## am-Ga2O3, Ga atom (bonded to 5 O; 3.05 Å from the defect) at an O vacancy (charge 0; the missing O was bonded to 2 Ga; nearest metals Ga at 1.3 Å, Ga at 1.6 Å, Ga at 3.0 Å, Ga at 3.5 Å and Ga at 3.7 Å)
LAK on r²SCAN geometries results
remark: such values missed their lab check; a learned potential made the glass; includes a lasting rearrangement of the glass
⁷¹Ga quadrupolar coupling constant C_Q: 22.6 MHz

## low-density amorphous structure of InGaZnO4 at 5.53 grams per cubic centimetre, Ga atom (bonded to 4 O; 3.88 Å from the defect) at an O vacancy holding two H (charge 0; as two H on metals; the missing O was bonded to 3 In and 1 Ga; nearest metals Ga at 1.9 Å, In at 2.3 Å, In at 2.4 Å, In at 2.8 Å and In at 3.6 Å)
HSE06 on r²SCAN geometries results
remark: such values missed their lab check; a learned potential made the glass; includes a lasting rearrangement of the glass
⁷¹Ga quadrupolar coupling constant C_Q: 21.9 MHz